Simulation summary

| formula | space group | case | observed | method | remark | result |
|---|---|---|---|---|---|---|
| Mo₂Au | I4/mmm, tetragonal | - | - | DFT-LDA | - | N(E) within ~0.2 eV of E_F 0.727 states/eV per atom; mean Fermi velocity ⟨v_F⟩ 5.594 10⁵ m/s |
| Ni₃Fe | Pmmn, orthorhombic | ε_biax = -3% in the (001) plane | unstrained Ni3Fe (phase not stated): ordered moment 2.97 μB (for Fe, ordered alloy, order about 0.9 assumed, neutron diffraction) | GAM | - | N(E) within ~0.2 eV of E_F 0.788 states/eV per atom; spin polarization P close to the Fermi level -62.73 %; largest local spin magnetic moment μ_spin 2.913 Bohr magnetons |
| MnZnCd₂In₃ | C2/m, monoclinic | - | - | vdW-DF | doubtful | N(E) within ~0.2 eV of E_F 0.423 states/eV per atom |
| YFe₂Ge₂ | I4/mmm, tetragonal | - | - | GGA-PBEsol | - | N(E) within ~0.2 eV of E_F 0.974 states/eV per atom; spin polarization P close to the Fermi level -48.93 %; largest local spin magnetic moment μ_spin 0.555 Bohr magnetons; μ_orb of the most magnetic element 0.016 Bohr magnetons |
| LuAsSb | P4/nmm, tetragonal | - | - | DFT-LDA | doubtful | N(E) within ~0.2 eV of E_F 0.594 states/eV per atom |
| VMo₂S₄ | C2/m, monoclinic | +2.4% axial strain along [001] at fixed cross-section | - | GGA-PBEsol | - | N(E) within ~0.2 eV of E_F 0.529 states/eV per atom; spin polarization P close to the Fermi level -7.23 %; largest local spin magnetic moment μ_spin 1.342 Bohr magnetons; E_strain 5.974 meV atom⁻¹; uniaxial tensile stress (negative in compression) 5.327 GPa |
| AgZnBi | C2/m, monoclinic | (010)-plane biaxial strain: +2.4%, cell clamped out of plane | - | r²SCAN | - | N(E) within ~0.2 eV of E_F 0.248 states/eV per atom; E_strain 7.908 meV atom⁻¹; half-trace of the in-plane stress tensor (compression negative) 2.091 GPa |
| MgAu₅Ag₂ | I4/mmm, tetragonal | ε_biax = -1.5% in the (100) plane | - | MS-B86bl | - | N(E) within ~0.2 eV of E_F 0.290 states/eV per atom |
| AuNiP | P4/nmm, tetragonal | in the RhNiP lattice | - | r²SCAN | - | N(E) within ~0.2 eV of E_F 0.539 states/eV per atom; C11 394.9 GPa; C12 346.2 GPa; C13 286.1 GPa; C33 474.4 GPa; C44 -24.42 GPa |
| Mo₃NP | Cmcm, orthorhombic | - | - | BLYP | - | N(E) within ~0.2 eV of E_F 0.769 states/eV per atom |
| Ta₂WMoN₄ | P3m1, trigonal | under 2 GPa pressure | - | r²SCAN | - | N(E) within ~0.2 eV of E_F 0.291 states/eV per atom |
| MoTiSSe₃ | Pm, monoclinic | in the HfTiSSe₃ lattice | - | vdW-DF2 | - | N(E) within ~0.2 eV of E_F 0.707 states/eV per atom; spin polarization P close to the Fermi level 27.22 %; largest local spin magnetic moment μ_spin 1.187 Bohr magnetons |